Calculated properties

[revTPSS] CdSnCl6 (10-10) (space group R-3, No. 148), 9.0 Å thick film: ionization energy = 7.53 eV